Within HSE06 hybrid DFT, a (001) film of FeCoNi (about 11 Å thick (on the ordered crystal's own axes), with Al for the outermost Fe) (remark: doubtful) is found to have a N(E) within ~0.2 eV of E_F of 0.255 states/eV per atom.
A (100) slab of tetragonal ReGa3 [P4_2/mnm] (film 6.5 angstroms in thickness) was studied in r2SCAN meta-GGA, where its N(E) within ~0.2 eV of E_F equals 0.437 states/eV per atom.
Within DFT (PBEsol), tetragonal Ni3AuZn2 [P4/mmm] is found to have a N(E) within ~0.2 eV of E_F of 0.427 states/eV per atom.
Within HSE06 hybrid DFT, a (100) slab of tetragonal RuSn2 [I4/mcm] (film 9.5 angstroms in thickness) is found to have a N(E) within ~0.2 eV of E_F of 0.561 states/eV per atom.
Within DFT (PBEsol), trigonal IrCo4Ni3 [P3m1] is found to have a N(E) within ~0.2 eV of E_F of 1.218 states/eV per atom, a DOS spin polarization near E_F of -48.43 %, an arithmetic mean of the Voigt and Reuss shear moduli of 117.0 GPa, a Young's modulus E in the Hill approximation of 303.1 GPa, an elastic tensor component C11 of 429.6 GPa and an elastic tensor component C12 of 190.8 GPa.
A (010) slab of orthorhombic Ca2AuGa [Amm2] (film 4.1 angstroms in thickness) was studied in HISS (remark: doubtful), where its N(E) within ~0.2 eV of E_F equals 0.455 states/eV per atom.
tetragonal CoNi2Al2 [I4/mmm] was studied in HISS (remark: doubtful), where its N(E) within ~0.2 eV of E_F equals 0.213 states/eV per atom.
Within DFT (PBEsol), a (110) slab of cubic Sn [Pa-3] (film 4.2 angstroms in thickness) is found to have a N(E) within ~0.2 eV of E_F of 0.641 states/eV per atom.
Within HSE06 hybrid DFT, a (010) slab of orthorhombic TiIr5 [Cmmm] (film 11.6 angstroms in thickness) is found to have a N(E) within ~0.2 eV of E_F of 0.758 states/eV per atom.
A (100) slab of tetragonal Y5SbBi4 [I4/m] (film 9.8 angstroms in thickness) was studied in DFT (PBEsol), where its N(E) within ~0.2 eV of E_F equals 0.100 states/eV per atom.
The (110) surface of PtBi2 [Pnnm] (8.6 Å film) was studied in v2-sregTM (remark: doubtful), where its N(E) within ~0.2 eV of E_F equals 0.497 states/eV per atom.
Within r2SCAN meta-GGA, a (010) slab of orthorhombic Rh6CuAl5 [Cmmm] (film 6.3 angstroms in thickness) is found to have a N(E) within ~0.2 eV of E_F of 0.544 states/eV per atom.